Calculated properties

r2SCAN run on RhCoZnSn (space group F-43m), (110) surface, 4.3 Å film finished: average DOS within approximately ±0.2 eV of the Fermi level = 0.655 states/eV per atom, electron spin polarization in an energy window around EF = -9.25 %, largest on-site spin moment = 1.771 μB
r2SCAN run on Hf2TiNi (space group P4/mmm), (110) surface, 8.8 Å film finished: average DOS within approximately ±0.2 eV of the Fermi level = 1.129 states/eV per atom
r2SCAN+SOC run on Pd₆Ga₈Al (space group R3̄), (101̄1) surface, d_slab = 11.7 Å finished: average DOS within approximately ±0.2 eV of the Fermi level = 0.316 states/eV per atom
r2SCAN run on Hf₃Cu₄Si₂ (space group P6̄2m), (101̄0) surface, d_slab = 10.8 Å finished: average DOS within approximately ±0.2 eV of the Fermi level = 0.536 states/eV per atom
BEEF-vdW run on Os₂B₃ (space group P6₃/mmc), (101̄0) surface, d_slab = 5.1 Å (remark: doubtful) finished: average DOS within approximately ±0.2 eV of the Fermi level = 0.477 states/eV per atom
HSE06 run on Zr₂TaRh (space group P4/mmm) finished: average DOS within approximately ±0.2 eV of the Fermi level = 0.600 states/eV per atom, ⟨vF⟩ = 4.929 10⁵ m/s
PBEsol run on Ba2SrZn, (110) film, about 8 Å thick, with Rb for the outermost Ba finished: average DOS within approximately ±0.2 eV of the Fermi level = 0.950 states/eV per atom
rev-vdW-DF2 run on ZrPd₂Cu (space group Pmmn), (100) surface, d_slab = 6.8 Å finished: average DOS within approximately ±0.2 eV of the Fermi level = 0.351 states/eV per atom
HSE03 run on Mg₄AgIn₅ (space group P4/mmm), (110) surface, d_slab = 9.1 Å (remark: doubtful) finished: average DOS within approximately ±0.2 eV of the Fermi level = 0.472 states/eV per atom
LDA run on CoAg₃Cu₂ (space group P3m1) finished: average DOS within approximately ±0.2 eV of the Fermi level = 1.005 states/eV per atom, largest on-site spin moment = 0.000 μB
PBEsol run on In₅Se (space group Cm) finished: average DOS within approximately ±0.2 eV of the Fermi level = 0.392 states/eV per atom
PBEsol run on Hf₂WTiO₈ (space group Immm), (001) surface, d_slab = 10.1 Å finished: average DOS within approximately ±0.2 eV of the Fermi level = 0.335 states/eV per atom, electron spin polarization in an energy window around EF = 52.21 %, largest on-site spin moment = 0.980 μB
LDA run on BaNi₂Si (space group Pmmn) finished: average DOS within approximately ±0.2 eV of the Fermi level = 0.491 states/eV per atom
HSE06 run on U₂Co₂In (space group P4/mbm), (100) surface, d_slab = 3.7 Å finished: average DOS within approximately ±0.2 eV of the Fermi level = 0.855 states/eV per atom
HSE06 run on HfAuCuIn, (110) thin film, ≈9-Å-thick layer finished: average DOS within approximately ±0.2 eV of the Fermi level = 0.334 states/eV per atom
PBEsol run on YScIr (space group Pnma), (001) surface, d_slab = 4.3 Å finished: average DOS within approximately ±0.2 eV of the Fermi level = 0.765 states/eV per atom